DFT results

InAu2Sb (P4/mmm) / PBEsol+D3(BJ) / calculated energy gap 0.00 eV
Rb₄AlInGa₄ (Imm2) / HSE06 / calculated energy gap 0.52 eV
In3Ga2Te5 (I4/mmm), (110) surface, 9.1 Å film / r²SCAN / calculated energy gap 0.00 eV
Y₂ScGa₃O₉ (P6₃) / SCAN / calculated energy gap 3.46 eV
BP (P6₃/mmc) / rev-vdW-DF2 / calculated energy gap 0.61 eV; vs measured: BP (adamantine, F-43m): band gap 2.0 eV (300 K)
FeInGaSe₄ (I-4) / r²SCAN (remark: doubtful: so small a gap may close between the k-points) / calculated energy gap 0.03 eV
Rh₃Pt(0001) slab (P6₃/mmc), 6.6 Å thick layer / WC / calculated energy gap 0.00 eV
Na₂Li₂CaBi₂(11-20) slab (R-3m), 12.3 Å thick layer / HSE12 / calculated energy gap 1.13 eV